Simulation summary

Compound & Space group & Case & Theory & Remark & Result \\
\hline
TiAg$_3$Zn$_{12}$ & P4/mmm, no. 123 & indium incorporated on the silver sublattice (In$_\text{Ag}$) (site 1 of 2), 1 out of 6 & r2SCAN & - & density of electronic states g(E) within roughly 0.4 eV on either side of the Fermi level 0.326 states/eV per atom \\
CoPdNi & C2/m & - & r2SCAN+rVV10 & - & density of electronic states g(E) within roughly 0.2 eV on either side of the Fermi level 0.779 states/eV per atom; DOS spin polarization near E$_F$ -67.19 %; max. atomic spin moment m$_s$ 2.121 μ_B \\
ordered Hf$_{0.5}$Zr$_{0.5}$B$_2$ & P6/mmm, no. 191 & - & r2SCAN & - & a-axis lattice constant 3.150 Å; c 7.038 Å \\
RuNiCu$_9$Al & P3m1, no. 156 & neutral copper vacancy (V$_\text{Cu}$) (next to 8 Cu), 36-atom supercell, elemental reference states & r2SCAN+rVV10 & - & energy of formation 1.1 eV \\
rocksalt CdO & - & - & optB88-vdW & - & density of electronic states g(E) within roughly 0.4 eV on either side of the Fermi level 0.307 states/eV per atom \\
Si$_7$Ge$_2$Sn$_5$ & Cm, no. 8 & - & HSEsol & - & theoretical widest DOS gap near the Fermi level E$_F$ 0.308 eV; theoretical ε(lowest unoccupied) − ε(highest occupied) 0.308 eV \\
MgCo$_6$GaC$_2$ & Fm$\bar{3}$m, no. 225 & neutral cobalt-on-magnesium antisite (Co$_\text{Mg}$), 40-atom simulation cell & r2SCAN & doubtful & cell spin magnetic moment 27.37 μ_B \\
Ag3Cu & P4/nmm & (100) surface, 4.3 Å film & HSE06 & - & density of electronic states g(E) within roughly 0.2 eV on either side of the Fermi level 0.230 states/eV per atom \\
NaMnSi$_2$O$_6$ clinopyroxene & - & (110) slab, 12.6 Å thick layer & r2SCAN+rVV10 & - & theoretical band gap E$_g$ 0.5 eV \\
K$_2$MgH$_4$ & I4/mmm, no. 139 & (001) slab, 6.7 Å thick layer & PBEsol & - & surface energy σ 0.1 J m⁻² \\
PdHF$_6$ & C2/m, no. 12 & neutral fluorine vacancy (V$_\text{F}$) (2-fold site), 32-atom supercell, elemental reference states & r2SCAN+D3(BJ) & - & energy of formation 2.3 eV \\
Ta$_2$PtAl$_3$ & P6$_3$/mmc, no. 194 & (10$\bar{1}$0) slab, 8.9 Å thick layer & PBEsol & - & WF 4.1 eV \\